fluorinated monoclinic HfO$_2$(001) with 7.6 × 10¹⁴ bridging F atoms/cm², surface Hf atom (bonded to 4 O and 2 F, and to F of the adsorbate; 1.0 Å below the adsorbate-free surface's top heavy atom) beside intact adsorbed ClF3, adsorbate coverage of 0.95 per nm² by r2SCAN on r2SCAN+rVV10 geometries (remark: one of several forms of this termination; the surface is metastable, as it has a lower form; at best metastable, as a reacted form is lower) → Bader effective charge of hafnium in the ground state 2.68 e, Hf Bader charge (core-hole state, incl. hole charge) 2.86 e